Computed values

InGaZnO4 with an amorphous structure, metal with a share of the trapped electrons at an O vacancy (charge 0) | LAK ΔSCF on r2SCAN geometries (remark: not checked against measurements; a learned potential made the glass; some sites may ionize in a larger cell; some sites include a lasting rearrangement of the glass) | Ga 2p BE shift vs. the defect-free film's Ga mean (average of 38 Ga sites) -0.43 eV | Ga 2p BE shift vs. the defect-free film's Ga mean (lowest of 38 Ga sites) -1.23 eV | shift in Ga 2p core-electron binding energy (ΔCEBE) from the Ga average of the film without defects, maximum of 38 gallium sites 0.36 eV | 1σ of the Ga 2p CLS (N = 38 sites with Ga as that atom) 0.34 eV | site-averaged Ga 2p CLS in 3-fold oxygen coordination (30 sites, site BE minus mean Ga BE in the defect-free film) -0.48 eV | site-averaged Ga 2p CLS in 4-fold oxygen coordination (7 sites, site BE minus mean Ga BE in the defect-free film) -0.23 eV